Calculations on the CuMgAs(11-20) surface (No. 156) (4.1 Å thick layer) with r²SCAN yield a surface energy of 0.80 J/m2.
Calculations on the C40 VSi2(11-20) surface (No. 180) (5.3 Å thick layer) with GGA-PBEsol yield a surface energy of 2.50 J/m2.
With r²SCAN, we obtain for the Hf6CN5(100) surface (No. 12) (6.8 Å thick layer) (remark: doubtful: it includes the strain energy of another functional's geometry) a surface energy of 1.53 J/m2.
With SevenNet-l3i5 (machine-learned potential), we obtain for the (11-20) surface of MgAs2O6 (P-31m) (7.2 Å film) a surface energy of 1.08 J/m2.
With GGA-PBEsol, we obtain for the (11-20) surface of InB3N4 (P3m1) (6.9 Å film) a surface energy of -0.56 J/m2.
With PET-OMat-S (machine-learned potential), we obtain for the Ni3PdPtFe5(110) surface (No. 99) (3.7 Å thick layer) a surface energy of 2.15 J/m2.
With PET-OMat-S (machine-learned potential), we obtain for the (11-20) surface of Zr2GaC (R3m) (6.6 Å film) a surface energy of 1.61 J/m2.
With LDA, we obtain for the Ga2CoTi(001) surface (No. 63) (12.3 Å thick layer) (remark: doubtful: it includes the strain energy of another functional's geometry) a surface energy of 2.21 J/m2.
With HSE, we obtain for the Rb2TeO2F4(110) surface (No. 12) (10.4 Å thick layer) a surface energy of 0.15 J/m2.
Calculations on the In4N3As(11-20) surface (No. 156) (9.2 Å thick layer) with r²SCAN yield a surface energy of 0.70 J/m2.
Calculations on the (110) surface of Y2PdAg (P4/mmm) (19.8 Å film) with r²SCAN+rVV10 yield a surface energy of 1.23 J/m2.
Calculations on the Ga2MoTa3C2(11-20) surface (No. 156) (4.6 Å thick layer) with PET-MAD-S 1.6 (machine-learned potential) yield a surface energy of 2.68 J/m2.
With r²SCAN, we obtain for the ZnAuMg2Ba(100) surface (No. 107) (6.7 Å thick layer) a surface energy of 0.72 J/m2.
Calculations on the PdTiGe(11-20) surface (No. 187) (4.3 Å thick layer) with GGA-PBEsol yield a surface energy of 1.75 J/m2.
Calculations on the (110) surface of SrLa4Se5 (I4/mmm) (12.1 Å film) with r²SCAN+D3(BJ) (remark: doubtful: it includes the strain energy of another functional's geometry) yield a surface energy of 0.72 J/m2.
Calculations on the (10-10) surface of Zr3Co2PdAl3 (P-62m) (6.0 Å film) with MACE-MPA-0 (machine-learned potential) yield a surface energy of 1.97 J/m2.
With GGA-PBEsol, we obtain for the AlAg4Au5(110) surface (No. 123) (6.2 Å thick layer) a surface energy of 1.14 J/m2.
Calculations on the PdBaGe(001) surface (No. 198) (10.1 Å thick layer) with HISS (remark: doubtful: it includes the strain energy of another functional's geometry) yield a surface energy of 0.90 J/m2.
With MACE-MPA-0 (machine-learned potential), we obtain for the ZnCoZr(10-10) surface (No. 189) (17.6 Å thick layer) a surface energy of 1.86 J/m2.
With LDA, we obtain for the Os2B3(10-10) surface (No. 194) (10.1 Å thick layer) (remark: doubtful: it includes the strain energy of another functional's geometry) a surface energy of 2.93 J/m2.
Calculations on the (110) surface of Ag2Cu3F8 (C2/m) (5.1 Å film) with r²SCAN yield a surface energy of 0.28 J/m2.
Calculations on the Ca4Sb2N(100) surface (No. 139) (11.8 Å thick layer) with r²SCAN+SOC (remark: doubtful: it includes the strain energy of another functional's geometry) yield a surface energy of 0.79 J/m2.
With HSE, we obtain for the CoTi(100) surface (No. 62) (7.8 Å thick layer) (remark: doubtful: it includes the strain energy of another functional's geometry) a surface energy of 2.50 J/m2.
With GGA-PBEsol, we obtain for the TiZrThO6(010) surface (No. 8) (5.8 Å thick layer) a surface energy of 1.04 J/m2.
Calculations on the (100) surface of Nb8Ir (I4/mmm) (9.7 Å film) with r²SCAN yield a surface energy of 2.89 J/m2.
With GGA-PBEsol, we obtain for the (110) surface of La5AgIn4 (P4/mmm) (10.4 Å film) a surface energy of 0.80 J/m2.
Calculations on the AgAu(11-20) surface (No. 187) (4.3 Å thick layer) with WC (remark: doubtful: it includes the strain energy of another functional's geometry) yield a surface energy of 1.31 J/m2.
Calculations on the ReMn3O6(010) surface (No. 14) (10.5 Å thick layer) with PET-OMat-S (machine-learned potential) (remark: not the ground state) yield a surface energy of 0.70 J/m2.
Calculations on the Li5NBr2(010) surface (No. 71) (14.9 Å thick layer) with r²SCAN (remark: doubtful: it includes the strain energy of another functional's geometry) yield a surface energy of 0.42 J/m2.
With HSE12, we obtain for the PdRh2Ru(11-20) surface (No. 166) (4.0 Å thick layer) (remark: doubtful: it includes the strain energy of another functional's geometry) a surface energy of 2.27 J/m2.
With r²SCAN, we obtain for the (110) surface of MgZrZn2 (Fm-3m) (20.7 Å film) a surface energy of 1.29 J/m2.
With LDA, we obtain for the Ga3NiRh2Zr3(10-10) surface (No. 189) (18.5 Å thick layer) (remark: doubtful: it includes the strain energy of another functional's geometry) a surface energy of 2.42 J/m2.